Compound  Space group  System  Functional  Remark  Result
Sc2PbHfO6  R-3  at 3 GPa  rSCAN  doubtful  me* 0.84 m₀
Mg2VO4 (magnesium vanadium oxide)  Fd-3m  spin polarization neglected  LDA  -  calculated band gap 0.00 eV